First-principles data

At the rev-vdW-DF2 level, the reaction Al(CH3CH(CH2)CH3)I* → AlI* + CH3CH(CH2)CH3* on Al/Cu-terminated θ-CuAl2(101) (remark: this method missed its lab check) shows an activation barrier from the adsorbed reactant of 0.87 eV.
At the RPBE//rev-vdW-DF2 level, the reaction SiF2I2* → SiF2I* + I* on Si-terminated Mo5Si3(110) (remark: the reactant is unbound in this method, so this means little) shows an activation barrier from the adsorbed reactant of 0.18 eV.
At the optB88-vdW//rev-vdW-DF2 level, the surface reaction CCHCHCCO_ads → CCHCHC_ads + CO_ads over Pt(111) (remark: the same calculation in rev-vdW-DF2 missed its lab check) shows an activation barrier from the adsorbed reactant of 0.93 eV.
At the RPBE//rev-vdW-DF2 level, the reaction MoH2Cp2* → MoH2(Cp)* + (Cp)* on Si-terminated tetragonal MoSi2(112) precovered with 4.8 CH3 per nm² (1.65 nm² cell) (remark: the surface itself rearranges; the layer rearranges into a higher form than its reference, and a lower one may exist; DFT didn't follow the whole path; the reactant is unbound in this method, so this means little) shows an activation barrier from the adsorbed reactant of 4.39 eV.
According to optB88-vdW//rev-vdW-DF2, the dissociation of adsorbed Cp2MoH2 into adsorbed CpMoH2 and Cp on the Mo(110) surface bearing 11.4 O per square nanometre (1.75 nm² cell) (remark: the same calculation in rev-vdW-DF2 missed its lab check on clean surfaces' barriers; an adsorbate's ring lies on the surface, and has nearly left its metal; the layer has a lower arrangement that the search missed; the barrier may be far too high, as the path may not begin at the reactant's lowest pose; the saddle has no imaginary mode on a rigid slab; the layer rearranges into a higher form than its reference, and a lower one may exist) has an activation barrier from the adsorbed reactant of 0.80 eV.
According to rev-vdW-DF2, the reaction Pt(CO)* → Pt* + CO* on Si-terminated PtSi(011) (axes b < a < c) precovered with 12.7 Pt per nm² (1.58 nm² cell) (remark: this method missed its lab check on clean surfaces' barriers; the surface itself rearranges; the layer rearranges into a lower form than its reference; the layer has a lower arrangement that the search missed; the barrier may be too high, as the path starts above the reactants' lowest state; counts from the reactant's rearranged layer; the top may be too high, as its layer is in a higher form than the reactant's; the layer is metastable) has an activation barrier from the adsorbed reactant of 0.80 eV.
According to rev-vdW-DF2, the reaction Ru(cymene)(chd)* → Ru(cymene)* + chd* on Ru(0001) precovered with 5.7 NH per nm² (1.59 nm² cell, chd: 1,3-cyclohexadiene, cymene: p-cymene) (remark: this method missed its lab check on clean surfaces' barriers; the barrier may be too high, as the path starts above the reactants' lowest state) has an activation barrier from the adsorbed reactant of 2.42 eV and an energy of the transition state relative to the gas-phase reactant of 1.31 eV.
At the r2SCAN+rVV10//rev-vdW-DF2 level, the reaction AlH2* → AlH* + H* on Al/Cu-terminated η2-CuAl(001) (axes b < c < a) (remark: the same calculation in rev-vdW-DF2 missed its lab check) shows an activation barrier from the adsorbed reactant of 0.60 eV.
At the rev-vdW-DF2 level, SiI₃* → SiI₂* + I* on the Ni-terminated δ-Ni₂Si(100) surface (b < a < c setting) with 13.4 Si/nm² preadsorbed (1.05 nm² cell) (remark: this method missed its lab check on clean surfaces' barriers; the surface itself rearranges) shows an activation barrier from the adsorbed reactant of 0.49 eV and a reverse activation barrier from the separately adsorbed products of 1.01 eV.
At the RPBE//rev-vdW-DF2 level, Ta(NH₃)Br₅* → TaBr₅* + NH₃* on the N-terminated ε-TaN(10-11) surface (remark: the path may rise further; only an estimate, as no saddle converged; a reactant or product has no intact minimum; further bonds break past the saddle; the top lies below the separated reactants or products) shows an activation barrier from the adsorbed reactant of -0.17 eV.
At the RPBE//rev-vdW-DF2 level, SiH₃I* → SiH₃* + I* on the Ni/Si-terminated NiSi(010) surface (lattice parameters b < a < c) (remark: it probably has a faster way to split) shows an activation barrier from the adsorbed reactant of 0.05 eV and an energy of the transition state relative to the gas-phase reactant of -0.19 eV.
At the r2SCAN+rVV10//rev-vdW-DF2 level, the bond-breaking step that turns adsorbed Ti(CH₃)Cl₃ into adsorbed Ti(CH₃)Cl₂ plus chlorine adatom on Si/Ti-terminated Ti₅Si₃(0001) (remark: the same calculation in rev-vdW-DF2 missed its lab check; run without spin, with rev-vdW-DF2's change with spin added; the program warned about an electronic state; it probably has a faster way to split) shows an activation barrier from the adsorbed reactant of 0.13 eV and an energy of the transition state relative to the gas-phase reactant of -2.87 eV.